DFT results

[r²SCAN] Ti₄NiRu₃ (space group #47): compression modulus = 210 GPa